First-principles data

At the RPBE on rescaled rev-vdW-DF2 geometries level, Si-terminated NbSi2(10-12) with one Si atom in the surface plane replaced by B (B displaced from the lattice site after relaxation) (remark: the same calculation in rev-vdW-DF2 missed its lab check on pure metals) shows a ΔE_sub (B from BH3(g) − 3/2 H2(g), Si to Si(s)) of 0.31 eV and a segregation energy E_seg with respect to the same type of site at a depth of 4.1 Å (negative if this site is favoured) of -0.54 eV. At the DD-PBE0 level, O-site F in amorphous Ga-Zn mixed oxide ([Ga]:[Zn] = 1:5) (oxygen position formerly bound to gallium (1.87 Å) and zinc (2.02, 2.03, 2.12 Å), electron chemical potential at the CBM, atomic references ½F2 and ½O2) (remark: a learned potential made the glass; not checked against measurements; one site in one model) shows a formation energy of the defect in the +1 charge state of 0.03 eV. At the transition-state theory on rev-vdW-DF2//r²SCAN+rVV10 level, the reaction O-H* + HfCpCl3 → O-Hf(C5H5)Cl2* + HCl (HfCpCl3 = trichloro(cyclopentadienyl)hafnium) on amorphous TiO2 with 4.1×10¹⁴ OH/cm² (1.46 nm² supercell, gas pressure 10 Pa) (remark: not checked against measurements; one patch of a glass that a learned potential made; with estimated vibrations) shows a k_B T² d ln k_des/dT for the gaseous product at 250 °C of 0.40 eV and a log10 of the desorption rate constant of the gaseous product in s⁻¹ at 250 °C of 12.1. At the optB88-vdW//rev-vdW-DF2 level, the reaction Ta((CH3)3CN)(N(CH3)2)2(NH)* → Ta((CH3)3CN)(N(CH3)2)2* + NH* on N-terminated ε-TaN(10-11) (remark: this method puts whole depositions too far uphill) shows a Δ_rE for separately adsorbed species of -1.15 eV.